formula; symmetry; case; functional; remark; effective mass of electrons [m₀]
O₃PbSi; Pmmn; -; SCAN; -; 0.46
wurtz-kesterite Ag₂S₄SiZn; -; +1% uniaxial strain parallel to [001]; PBEsol; -; 0.19
C₄H₁₁NO₂; P2₁/c; -; r²SCAN-L; -; 1.16
Mg₃S₅SeZn₃; P1; -1.2% uniaxial strain parallel to [100]; PBEsol; -; 0.20
C3H5N9; P-1; +2% biaxial strain in the (001) plane; r²SCAN; -; 2.42
orthorhombic BeN₂Si; Pna2₁; (001)-plane biaxial strain: -1.5%; PBEsol; -; 0.47
CaCdPH; P63mc; +1% biaxial strain in the (0001) plane; HSE06; -; 0.45
BeCaP₂Se₃Te₃; P1; -; rev-vdW-DF2; -; 0.63
Ga₂S₂Te; I4₁md; -0.5% uniaxial strain parallel to [100]; LAK; doubtful: the cell may not be fully relaxed; 0.43
C₂₂H₈S₆; P-1; at 1 gigapascals; r²SCAN+D3(BJ); doubtful: two programs disagree under rVV10; 7.94
Ba₂Lu₂O₅; Ima2; +1.5% biaxial (100) strain at constant perpendicular cell length; r²SCAN; -; 0.51
AlAsGa₄P₄; Imm2; -; r²SCAN; doubtful; 0.33
F₃HLi₄; Pm-3m; +1.5% uniaxial strain parallel to [111]; HLE17; doubtful: the differences between the cells may be largely numerical noise or rounding; 0.82
C₄HN₅; P2₁/c; (010)-plane biaxial strain: +0.8%; r²SCAN+D3(BJ); -; 2.61
r-BN; R3m; at 6 GPa; optB88-vdW; -; 0.47
C2HgN2Se2; C2/m; at 2 GPa; HSE06+D3; -; 0.70